| Crystal | System | Method | Remark | Shortest bond length Ta-N [Å] | Longest bond length Ta-N [Å] | Bond length Ta-O (to the adsorbate) [Å] |
|---|---|---|---|---|---|---|
| uncovered, distorted (100) face of TaN in its cubic phase | surface Ta atom (bonded to 5 N, and to O of the adsorbate; 0.4 Å below the adsorbate-free surface's top heavy atom; one of 2 alike) beside intact adsorbed O3, adsorbed at a surface density of 0.65 × 10¹⁴ per cm² | r²SCAN+rVV10 | the thin slab distorts; the surface is metastable, as it has a lower form; at best metastable, as a reacted form is lower | 2.20 | 2.38 | 1.94 |